First-principles data

r²SCAN+rVV10 predicts that AgCuZrTe3 (C2/m) has a calculated energy band gap of 0.4 eV.
DD-r²SCANH with spin-orbit coupling predicts that In6WO12 (R-3) has a calculated energy band gap of 4.5 eV.
OFR2 predicts that V3CrC (C2/m) has a calculated energy band gap of 0.0 eV.
r²SCANh predicts that Sc4C3 (I-43d) has a calculated energy band gap of 1.0 eV.